compound & system & functional & remark & initial-state O 1s binding-energy shift (relative to its element's mean in the defect-free film) [eV] & initial-state O 1s binding-energy shift (relative to the same atom without the defect) [eV] \\
\hline
amorphous InGaZnO4 of low density (4.75 g/cm³) & O atom (neighbours Ga at 1.86 Å (which has 4 O), Zn at 1.99 Å (4 O), In at 2.34 Å (6 O), In at 2.44 Å (5 O); 2.9 Å from the defect) at an O vacancy holding one H (charge -1; as H on metal; the missing O was bonded to 2 In and 1 Zn; nearest metals Zn at 1.8 Å, In at 2.3 Å, In at 2.3 Å, Ga at 3.2 Å and Ga at 3.7 Å) & DFT-r2SCAN & not checked against measurements; a learned potential made the glass; metals trap two of the electrons, and in HSE06 such forms are almost never as stable as charge +1; without the cell's charged background, about 0.2 eV higher per unit of positive charge; with the core hole its sign may differ & -0.48 & -0.34 \\
amorphous gallium-zinc oxide (1:2 Ga:Zn) & O atom (bonded to 1 Ga and 2 Zn; 3.44 Å from the defect) at an O vacancy holding one H (charge -1; as H on metal; the missing O was bonded to 4 Zn; nearest metals Zn at 1.6 Å, Zn at 1.8 Å, Zn at 1.9 Å, Zn at 2.1 Å and Zn at 2.9 Å) & DFT-r2SCAN & not checked against measurements; a learned potential made the glass; it may ionize in a larger cell; metals trap two of the electrons, and in HSE06 such forms are almost never as stable as charge +1; without the cell's charged background, about 0.2 eV higher per unit of positive charge; with the core hole its sign may differ & -0.66 & -0.19 \\
a-In–Ga–Zn–O with cation ratio In:Ga:Zn = 2:1:1 & O atom (bonded to 2 In and 1 Ga; 2.65 Å from the defect) at interstitial H (charge -1; as a hydroxyl; nearest metals Ga at 2.4 Å, In at 2.7 Å, In at 2.7 Å, In at 2.8 Å and In at 2.8 Å) & DFT-r2SCAN & not checked against measurements; a learned potential made the glass; metals trap two of the electrons, and in HSE06 such forms are almost never as stable as charge +1; without the cell's charged background, about 0.2 eV higher per unit of positive charge; with the core hole its sign may differ & -0.29 & -0.30 \\
a-In–Ga–Zn–O with cation ratio In:Ga:Zn = 1:1:2 & O atom (neighbours Zn at 1.88 Å (which has 3 O), Zn at 1.93 Å (5 O), Zn at 1.94 Å (4 O); 3.32 Å from the defect) at an O vacancy (charge 0; the missing O was bonded to 2 In and 2 Zn; nearest metals Zn at 1.7 Å, In at 2.0 Å, In at 2.1 Å, Zn at 2.4 Å and In at 3.2 Å) & DFT-r2SCAN & not checked against measurements; a learned potential made the glass; with the core hole its sign may differ & -0.95 & -0.95 \\
amorphous indium-zinc oxide (1:1 In:Zn) & O atom (neighbours Zn at 1.96 Å (which has 4 O), In at 2.08 Å (6 O), In at 2.17 Å (5 O), Zn at 2.31 Å (5 O); 2.68 Å from the defect) at an O vacancy (charge 0; the missing O was bonded to 2 In and 1 Zn; nearest metals In at 1.7 Å, Zn at 1.7 Å, In at 1.8 Å, Zn at 3.4 Å and Zn at 3.5 Å) & DFT-r2SCAN & not checked against measurements; a learned potential made the glass; with the core hole its sign may differ & -0.17 & 0.23 \\
amorphous In-Ga oxide (In:Ga = 2:1) & O atom (bonded to 2 In and 1 Ga; 2.57 Å from the defect) at an O vacancy holding two H (charge 0; as two H on metals; the missing O was bonded to 3 In and 1 Ga; nearest metals Ga at 1.9 Å, In at 2.2 Å, In at 2.3 Å, In at 2.5 Å and In at 3.4 Å) & DFT-r2SCAN & not checked against measurements; a learned potential made the glass; with the core hole its sign may differ & -0.32 & -0.20 \\
amorphous indium-gallium oxide (1:2 In:Ga) & O atom (bonded to 2 In and 2 Ga; 3.71 Å from the defect) at interstitial H (charge +1; as a hydroxyl; nearest metals Ga at 2.4 Å, Ga at 2.4 Å, Ga at 2.7 Å, Ga at 2.8 Å and Ga at 3.0 Å) & DFT-r2SCAN & not checked against measurements; a learned potential made the glass; includes a lasting rearrangement of the glass; without the cell's charged background, about 0.2 eV higher per unit of positive charge; with the core hole its sign may differ & 0.04 & 0.16 \\
a-In–Ga–Zn–O with cation ratio In:Ga:Zn = 3:1:2 & O atom (bonded to 3 In and 1 Zn; 3.62 Å from the defect) at an O vacancy (charge 0; the missing O was bonded to 2 In and 1 Ga; nearest metals Ga at 1.5 Å, In at 1.8 Å, In at 2.5 Å, Ga at 3.4 Å and Zn at 3.5 Å) & DFT-r2SCAN & not checked against measurements; a learned potential made the glass; with the core hole its sign may differ & 0.25 & -0.13 \\
a-In–Ga–Zn–O with cation ratio In:Ga:Zn = 1:1:4 & O atom (neighbours Zn at 1.90 Å (which has 4 O), Zn at 1.91 Å (4 O), Zn at 1.92 Å (4 O); 3.19 Å from the defect) at an O vacancy holding one H (charge +1; as H on metal; the missing O was bonded to 1 Ga and 2 Zn; nearest metals Ga at 1.7 Å, Zn at 1.9 Å, Zn at 2.9 Å, Ga at 3.4 Å and Zn at 3.4 Å) & DFT-r2SCAN & not checked against measurements; a learned potential made the glass; without the cell's charged background, about 0.2 eV higher per unit of positive charge; with the core hole its sign may differ & -0.64 & -0.27 \\
a-In–Ga–Zn–O with cation ratio In:Ga:Zn = 3:1:1 & O atom (bonded to 3 In; 3.49 Å from the defect) at interstitial H (charge -1; as H on metal; nearest metals In at 1.9 Å, In at 2.1 Å, In at 2.9 Å, In at 3.2 Å and In at 3.7 Å) & DFT-r2SCAN & not checked against measurements; a learned potential made the glass; usually not the lowest form at this charge; includes a lasting rearrangement of the glass; without the cell's charged background, about 0.2 eV higher per unit of positive charge; with the core hole its sign may differ & -0.35 & -0.07 \\
a-In–Ga–Zn–O with cation ratio In:Ga:Zn = 2:1:2 & O atom (bonded to 2 In, 1 Ga and 1 Zn; 3.58 Å from the defect) at interstitial H (charge -1; as H on metal; nearest metals Ga at 1.7 Å, In at 1.9 Å, In at 3.0 Å, Ga at 3.0 Å and In at 3.2 Å) & DFT-r2SCAN & not checked against measurements; a learned potential made the glass; usually not the lowest form at this charge; without the cell's charged background, about 0.2 eV higher per unit of positive charge; with the core hole its sign may differ & 0.34 & 0.21 \\
a-In–Ga–Zn–O with cation ratio In:Ga:Zn = 1:3:6 & O atom (bonded to 1 In, 1 Ga and 2 Zn; 3.37 Å from the defect) at an O vacancy (charge +2; the missing O was bonded to 1 Ga and 3 Zn; nearest metals Zn at 2.1 Å, Ga at 2.3 Å, Zn at 2.5 Å, Zn at 2.6 Å and Zn at 3.1 Å) & DFT-r2SCAN & not checked against measurements; a learned potential made the glass; includes a lasting rearrangement of the glass; without the cell's charged background, about 0.2 eV higher per unit of positive charge; with the core hole its sign may differ & -0.22 & -0.06 \\